Q: What does DFT-PBE give for the neutral Mg vacancy (VMg) in ordered Mg0.5Cd0.5F2 (space group No. 123) (24-atom cell, from the pure elements)?
A: The defect formation energy is 11.39 eV.

Task: estimate the WC result for a (110)-oriented film of molybdenum (about 9 Å thick).
Answer: work function 4.72 eV

Q: What does DFT-PBE give for PdPtS2 (space group P2/m)?
A: The lowest optical phonon at the zone centre (negative if imaginary) is 43.26 cm⁻¹.

Task: estimate the DFT-PBE result for the (10-10) surface of HfTiN2 (space group P-3m1) (10.7 Å film).
Answer: work function 4.04 eV

Task: estimate the DFT-PBEsol result for CoPt2Fe (space group No. 123).
Answer: density of states within about 0.4 eV of the Fermi level 0.867 states/eV per atom, spin polarisation near the Fermi level -39.01 % and largest spin moment on one atom 3.019 μB

Q: What does DFT-PBEsol give for HfZrO4 (space group P21)?
A: The shortest distance between two atoms is 2.026 Å.

Q: What does DFT (LDA) give for ordered NaMgSb0.5As0.5(110) surface (space group No. 51) (9.0 Å film) (remark: doubtful: it includes the strain energy of another functional's geometry)?
A: The surface energy is 0.61 J/m².

Q: What does DFT-PBE give for Hf3SnSe3S5 (space group Cm) (remark: doubtful: it includes the strain energy of another functional's geometry)?
A: The energy of mixing from Sn4Se3S5 and Hf4Se3S5 in the Cm structure is 53.32 meV/atom.

Q: What does DFT-PBEsol give for the neutral Cu vacancy (VCu) (12-fold site) in Cu8PdMg3 (space group No. 115) (24-atom cell, from the pure elements)?
A: The defect formation energy is 1.13 eV.

Task: estimate the MACE-MPA-0 (machine-learned potential) result for NiCoZrSi2 (space group No. 119).
Answer: shear modulus (Hill average) 94.39 GPa, Young's modulus (Hill average) 240.0 GPa, elastic constant C11 281.5 GPa, elastic constant C12 85.98 GPa, elastic constant C13 140.7 GPa and elastic constant C33 285.2 GPa

Task: estimate the DFT-r2SCAN result for AlGa2PAs2(11-20) surface (space group No. 156) (6.0 Å film).
Answer: ionization potential 5.53 eV

Q: What does DFT-PBEsol give for the neutral Ge vacancy (VGe) (site 2 of 2) in ordered Sn0.25Ge0.75O2 (space group No. 71) (36-atom cell, from the pure elements)?
A: The defect formation energy is 11.79 eV.